Formula; System; Method; Remark; net Rh growth per cycle at 100 °C [atoms/nm²]; net Rh growth per cycle at 200 °C [atoms/nm²]; net Rh growth per cycle at 300 °C [atoms/nm²]
thermal ALD of Rh on Rh(111) from Rh(MeCp)(chd), then H2O; doses: 10 Pa for 2 s then 100 Pa for 10 s, with 5 s purges, chd: 1,3-cyclohexadiene; a mean-field microkinetic model on r2SCAN+rVV10//rev-vdW-DF2 (worse than guessing on published processes); "this model missed its lab check; the model has no sink for the precursor's carbon, so any that stays limits growth; the slab's lower magnetic state isn't used; no growth of Rh, with solid C favoured; that may be false, as this functional puts deposition too far uphill"; 0.00; 0.00; 0.00